DFT results

ScNiCuAl (F-43m) by DFT-HSE06 → c44 48.94 GPa, Poisson's ratio ν_H in the Hill approximation 0.336, longitudinal wave speed c_L in a polycrystal 5.682 km s⁻¹, polycrystalline shear wave velocity 2.822 km s⁻¹, Debye temperature derived from elastic moduli 388.5 K
Y2CuAl3 (P3m1) by MACE-MPA-0 (machine-learned potential) → c44 53.99 GPa, Poisson's ratio ν_H in the Hill approximation 0.213, longitudinal wave speed c_L in a polycrystal 5.572 km s⁻¹, polycrystalline shear wave velocity 3.365 km s⁻¹, Debye temperature derived from elastic moduli 404.7 K
tetragonal Al3Ga2InP6 (P-4m2, #115) by GFN1-xTB (tight binding) → c44 44.29 GPa, Poisson's ratio ν_H in the Hill approximation 0.291, empirically predicted hardness H_V 5.225 GPa, longitudinal wave speed c_L in a polycrystal 6.041 km s⁻¹, polycrystalline shear wave velocity 3.279 km s⁻¹, Debye temperature derived from elastic moduli 386.4 K
Cs3AgTe (P63/m) by SevenNet-0 (machine-learned potential) → c44 4.95 GPa, Poisson's ratio ν_H in the Hill approximation 0.368, longitudinal wave speed c_L in a polycrystal 1.834 km s⁻¹, polycrystalline shear wave velocity 0.839 km s⁻¹, Debye temperature derived from elastic moduli 76.18 K
tetragonal Ga2ZnPdY (I-4m2, #119) by MACE-MPA-0 (machine-learned potential) → c44 40.41 GPa, Poisson's ratio ν_H in the Hill approximation 0.338, longitudinal wave speed c_L in a polycrystal 3.955 km s⁻¹, polycrystalline shear wave velocity 1.957 km s⁻¹, Debye temperature derived from elastic moduli 247.0 K
BeAu2SiSe4 (I-42m) by PET-OMAD-S (machine-learned potential) → c44 39.31 GPa, frequency of the highest optical mode at Γ in the computed cell 484.4 cm-1, Poisson's ratio ν_H in the Hill approximation 0.342, longitudinal wave speed c_L in a polycrystal 3.839 km s⁻¹, polycrystalline shear wave velocity 1.880 km s⁻¹, Debye temperature derived from elastic moduli 225.1 K
RaMgSbH (P3m1) by PET-MAD-S 1.6 (machine-learned potential) → c44 19.02 GPa, Poisson's ratio ν_H in the Hill approximation 0.277, longitudinal wave speed c_L in a polycrystal 3.252 km s⁻¹, polycrystalline shear wave velocity 1.806 km s⁻¹, Debye temperature derived from elastic moduli 197.3 K
SrAl2SiSn (P3m1) by PET-OMAD-S (machine-learned potential) → c44 9.31 GPa, Poisson's ratio ν_H in the Hill approximation 0.357, longitudinal wave speed c_L in a polycrystal 4.165 km s⁻¹, polycrystalline shear wave velocity 1.964 km s⁻¹, Debye temperature derived from elastic moduli 226.2 K
rhombohedral In2YKBr6 (R3, #146) by PET-OMat-S (machine-learned potential) → c44 4.75 GPa, Poisson's ratio ν_H in the Hill approximation 0.363, longitudinal wave speed c_L in a polycrystal 2.157 km s⁻¹, polycrystalline shear wave velocity 1.001 km s⁻¹, Debye temperature derived from elastic moduli 98.21 K
trigonal Sn2TiBa3O9 (P-3m1, #164) by DFT-PBEsol → c44 99.90 GPa, Poisson's ratio ν_H in the Hill approximation 0.240, longitudinal wave speed c_L in a polycrystal 6.544 km s⁻¹, polycrystalline shear wave velocity 3.826 km s⁻¹, Debye temperature derived from elastic moduli 530.7 K
hexagonal GaRh3CaGe (P-6m2, #187) by PET-MAD-S 1.6 (machine-learned potential) → c44 78.70 GPa, Poisson's ratio ν_H in the Hill approximation 0.273, longitudinal wave speed c_L in a polycrystal 5.483 km s⁻¹, polycrystalline shear wave velocity 3.066 km s⁻¹, Debye temperature derived from elastic moduli 394.2 K
hexagonal Ga3Pd2Sc3Si (P-62m, #189) by DFT-PBEsol → c44 55.44 GPa, Poisson's ratio ν_H in the Hill approximation 0.286, longitudinal wave speed c_L in a polycrystal 5.416 km s⁻¹, polycrystalline shear wave velocity 2.967 km s⁻¹, Debye temperature derived from elastic moduli 383.4 K
tetragonal Ni2CoCr (P4/mmm, #123) by MACE-MPA-0 (machine-learned potential) → c44 165.7 GPa, Poisson's ratio ν_H in the Hill approximation 0.244, longitudinal wave speed c_L in a polycrystal 6.764 km s⁻¹, polycrystalline shear wave velocity 3.938 km s⁻¹, Debye temperature derived from elastic moduli 581.3 K
trigonal TiV3C2Ge2 (P3m1, #156) by DFT-PBEsol → c44 158.7 GPa, Poisson's ratio ν_H in the Hill approximation 0.267, longitudinal wave speed c_L in a polycrystal 7.198 km s⁻¹, polycrystalline shear wave velocity 4.058 km s⁻¹, Debye temperature derived from elastic moduli 589.3 K
rhombohedral TaCoO3 (R-3, #148) by PET-OMat-S (machine-learned potential) → c44 47.80 GPa, Poisson's ratio ν_H in the Hill approximation 0.345, longitudinal wave speed c_L in a polycrystal 4.737 km s⁻¹, polycrystalline shear wave velocity 2.304 km s⁻¹, Debye temperature derived from elastic moduli 340.1 K
Zr2Ti2GeSi (P4mm) by PET-OMat-S (machine-learned potential) → c44 71.35 GPa, Poisson's ratio ν_H in the Hill approximation 0.310, longitudinal wave speed c_L in a polycrystal 5.785 km s⁻¹, polycrystalline shear wave velocity 3.034 km s⁻¹, Debye temperature derived from elastic moduli 385.7 K
trigonal ZnNiBaCl6 (P312, #149) by DFT-PBEsol → c44 17.92 GPa, largest on-site spin moment 1.457 μ_B, Poisson's ratio ν_H in the Hill approximation 0.340, longitudinal wave speed c_L in a polycrystal 4.059 km s⁻¹, polycrystalline shear wave velocity 1.997 km s⁻¹, Debye temperature derived from elastic moduli 228.2 K
tetragonal CdNaCsTe2 (I-4m2, #119) by PET-OMAD-S (machine-learned potential) → c44 8.14 GPa, Poisson's ratio ν_H in the Hill approximation 0.262, longitudinal wave speed c_L in a polycrystal 2.480 km s⁻¹, polycrystalline shear wave velocity 1.408 km s⁻¹, Debye temperature derived from elastic moduli 142.6 K
tetragonal ZnAg2Pt2 (I4/mmm, #139) by PET-OMat-S (machine-learned potential) → c44 59.18 GPa, Poisson's ratio ν_H in the Hill approximation 0.350, longitudinal wave speed c_L in a polycrystal 3.804 km s⁻¹, polycrystalline shear wave velocity 1.828 km s⁻¹, Debye temperature derived from elastic moduli 242.9 K
ScAlO3 (R3c) by PET-OMat-S (machine-learned potential) → c44 96.86 GPa, Poisson's ratio ν_H in the Hill approximation 0.269, longitudinal wave speed c_L in a polycrystal 8.813 km s⁻¹, polycrystalline shear wave velocity 4.956 km s⁻¹, Debye temperature derived from elastic moduli 761.1 K; vs measured: ScAlO3 (Pnma): transverse speed of sound 4.86 km/s (polycrystal, bulk density 4.15 g/cm3); ScAlO3 (perovskite, Pnma): longitudinal speed of sound 10.08 km/s (isotropic aggregate)
tetragonal In2ZnTi (P4/mmm, #123) by WC (remark: doubtful: differences from other cells or methods may come from unequal k-meshes, smearings or other settings) → c44 58.24 GPa
tetragonal GaAsO4 (I-4, #82) by PET-OMat-S (machine-learned potential) → c44 24.06 GPa, Poisson's ratio ν_H in the Hill approximation 0.211, longitudinal wave speed c_L in a polycrystal 3.752 km s⁻¹, polycrystalline shear wave velocity 2.270 km s⁻¹, Debye temperature derived from elastic moduli 290.3 K
tetragonal AuNi2Si (P4/mmm, #123) by SevenNet-0 (machine-learned potential) → c44 30.70 GPa, Poisson's ratio ν_H in the Hill approximation 0.403, longitudinal wave speed c_L in a polycrystal 4.510 km s⁻¹, polycrystalline shear wave velocity 1.819 km s⁻¹, Debye temperature derived from elastic moduli 263.5 K
rhombohedral Mg4HgSTe4 (R3m, #160) by PET-MAD-S 1.6 (machine-learned potential) → c44 11.54 GPa, Poisson's ratio ν_H in the Hill approximation 0.344, longitudinal wave speed c_L in a polycrystal 3.601 km s⁻¹, polycrystalline shear wave velocity 1.755 km s⁻¹, Debye temperature derived from elastic moduli 185.5 K
tetragonal HfGeO4 (I4_1/amd, #141) by PET-OMAD-S (machine-learned potential) → c44 89.64 GPa, Poisson's ratio ν_H in the Hill approximation 0.316, longitudinal wave speed c_L in a polycrystal 6.580 km s⁻¹, polycrystalline shear wave velocity 3.416 km s⁻¹, Debye temperature derived from elastic moduli 504.1 K
tetragonal Au2MgCa (P4/mmm, #123) by PET-OMat-S (machine-learned potential) → c44 26.43 GPa, Poisson's ratio ν_H in the Hill approximation 0.341, longitudinal wave speed c_L in a polycrystal 3.157 km s⁻¹, polycrystalline shear wave velocity 1.550 km s⁻¹, Debye temperature derived from elastic moduli 187.5 K
tetragonal Re3Ti5 (P4/mmm, #123) by PET-MAD-S 1.6 (machine-learned potential) → c44 55.98 GPa, Poisson's ratio ν_H in the Hill approximation 0.323, longitudinal wave speed c_L in a polycrystal 4.681 km s⁻¹, polycrystalline shear wave velocity 2.396 km s⁻¹, Debye temperature derived from elastic moduli 319.2 K
trigonal Al2Pt2CaMg (P-3m1, #164) by MACE-MPA-0 (machine-learned potential) → c44 28.87 GPa, Poisson's ratio ν_H in the Hill approximation 0.283, longitudinal wave speed c_L in a polycrystal 3.901 km s⁻¹, polycrystalline shear wave velocity 2.146 km s⁻¹, Debye temperature derived from elastic moduli 265.0 K
hexagonal BeKAs (P-6m2, #187) by PET-MAD-S 1.6+D3(BJ) (machine-learned potential) → c44 21.07 GPa, Poisson's ratio ν_H in the Hill approximation 0.190, longitudinal wave speed c_L in a polycrystal 5.447 km s⁻¹, polycrystalline shear wave velocity 3.370 km s⁻¹, Debye temperature derived from elastic moduli 394.1 K
trigonal HgCd2STe2 (P3m1, #156) by DFT-PBEsol → c44 12.55 GPa, Poisson's ratio ν_H in the Hill approximation 0.360, longitudinal wave speed c_L in a polycrystal 3.177 km s⁻¹, polycrystalline shear wave velocity 1.486 km s⁻¹, Debye temperature derived from elastic moduli 158.7 K
cubic InZnCoZr (F-43m, #216) by DFT-PBEsol → c44 68.39 GPa, Poisson's ratio ν_H in the Hill approximation 0.358, longitudinal wave speed c_L in a polycrystal 4.772 km s⁻¹, polycrystalline shear wave velocity 2.245 km s⁻¹, Debye temperature derived from elastic moduli 299.6 K
trigonal Zn5CdS4Se2 (P3m1, #156) by PET-OMat-S (machine-learned potential) → c44 23.61 GPa, Poisson's ratio ν_H in the Hill approximation 0.303, longitudinal wave speed c_L in a polycrystal 4.645 km s⁻¹, polycrystalline shear wave velocity 2.471 km s⁻¹, Debye temperature derived from elastic moduli 292.2 K